Simulation summary

Within r2SCAN, chlorine at the (11-22)[1-100] symmetric tilt grain boundary in hcp ruthenium (solute at the Ru site with the most free volume, 1 atom per 0.95 nm²) (remark: this method missed its lab check) is found to have an E_seg relative to a substitutional site in bulk Ru (negative if bound) of -0.59 eV.

Within r2SCAN, Si at the coincidence interface of Ru(0001) with N-terminated TiN(111) (one solute atom per 1.01 nm², matched at 16:13 surface cells, rotated by 13.9°, TiN strained by 0.3% and 0.3%) (remark: not checked against measurements; an idealized interface, with no sites tried inside the TiN) is found to have a ΔE_seg for the most stable segregation site, bulk Ru substitutional reference (negative = attractive) of -0.54 eV.

Within r2SCAN, Zr at the coincidence-site-lattice interface Ru(0001)/β-Si3N4(0001) (on the most loosely packed Ru site, 1.58 nm²/solute, 25:3 matched surface cells, rotated 30°, Si3N4 strained by 2.6%/2.6%) (remark: not checked against measurements; an idealized interface, with no sites tried inside the Si3N4) is found to have an E_seg relative to a substitutional site in bulk Ru (negative if bound) of -2.14 eV.